Simulation summary

compound & space group & case & functional & workfunction [eV] \\
\hline
Mo$_3$Tm$_2$Si$_4$ & P2$_1$/c & (011) slab & r²SCAN & 3.6 \\